Calculated properties

Compound & Space group & Method & Result \\
\hline
W2PdPt8 & C2/m & r²SCAN & shortest W–Pt distance 2.71 Å; shortest Pt–Pt bond length 2.73 Å; shortest Pd–Pt distance 2.79 Å \\
YCl$_{4}$ & C2/m & r2SCAN+rVV10 & B/G 2.80; speed of longitudinal sound waves 2.48 km s⁻¹; v$_{t}$ 1.22 km s⁻¹; average sound speed v$_{avg}$ 1.37 km s⁻¹; T$_{Debye}$ 126 K; minimum lattice thermal conductivity 0.26 W m⁻¹ K⁻¹ \\
ScAu & P2$_{1}$/m & r²SCAN & ω$_{p}$ 3.93 eV; root-mean-square Fermi velocity 4.09 ×10⁵ m/s; resistivity–mean free path product (ρλ) 14.3 ×10⁻¹⁶ Ω m²; minimum plasma frequency 3.17 eV; largest principal plasma frequency 4.69 eV; ρλ product along the best axis 11.5 ×10⁻¹⁶ Ω m² \\
Y2PtAg & P21/m & r²SCAN & single-crystal elastic constant C46 -2.7 GPa \\
La$_{4}$Zn$_{2}$In & R$\bar{3}$m & r²SCAN & volume per atom 29.8 A^3/atom \\
K$_{2}$Ti$_{3}$Cl$_{9}$ & P$\bar{1}$ & r2SCAN+U+rVV10 & shortest Ti–Cl distance 2.36 Å; shortest K–Cl distance 3.00 Å \\
Na$_{3}$YCr$_{2}$S$_{6}$ & C2/m & r2SCAN shifted to the HSE06 gap & threshold energy for direct absorption of 1 per micrometer 2.83 eV; calculated energy difference ΔE (absorption onset minus band gap) 0.20 eV; threshold energy for direct absorption of 10 per micrometer 2.88 eV; α at 589 nm (direct transitions only) 0.00 per μm; photovoltaic efficiency limit of a 0.5 μm film from direct optical transitions 6.0 % \\
HgAsP & P1 & r2SCAN + spin-orbit coupling & electronic band gap at the r2SCAN+SOC level 0.26 eV \\
La$_{4}$GeTeS$_{2}$ & P2/m & r2SCAN+rVV10 & unscreened plasma energy of the conduction electrons 3.31 eV; unscreened plasma energy (minimum over polarisation directions) 2.95 eV; position of the lowest plasmon resonance 11.08 eV; solar absorptance of an opaque sample 62 %; visible light transmittance of a 10 nm film 56 %; spectral width of the hyperbolic regime 0.00 eV \\
Ca$_{2}$IrCdN & P4/mmm & r²SCAN & ε$_{2}$^inter(3 eV) 8.7; ε$_{2}$^inter(5 eV) 3.3 \\
NiTi$_{3}$Sn$_{2}$(PO$_{4}$)$_{6}$ & R3 & r2SCAN+U & average QTAIM atomic volume of Ni 9.1 Å³; average QTAIM atomic volume of Ti 6.8 Å³; average QTAIM atomic volume of Sn 24.1 Å³; average QTAIM atomic volume of P 2.8 Å³; average QTAIM atomic volume of O 15.5 Å³ \\
NaLiAl$_{4}$Si$_{2}$O$_{10}$(OH)$_{2}$ & C2 & r²SCAN & effective electron mass in the a direction 0.46 m0; electron effective mass along the b axis 0.46 m0; electron effective mass perpendicular to the ab plane 0.50 m0 \\